amorphous SiO2 with 4.1 OH per nm², band of the Hf-N stretch of N bonded to two C and Hf (mixed with the rock of CH3 bonded to C; skeletal bend at N bonded to two C and Hf; the higher in wavenumber of 2 such; one mode per cell) at the reacting site before the step O-H* + O-Hf(NEtMe)3* → (O)2Hf(NEtMe)2* + HNEtMe (earlier: Hf(NEtMe)4 binds at O-H and loses NEtMe as HNEtMe), 1.5 nm² cell | DFT (PBEsol) (remark: such values missed their lab check in r2SCAN+rVV10; one small patch, and a learned potential made the glass) | harmonic vibrational frequency 570 cm-1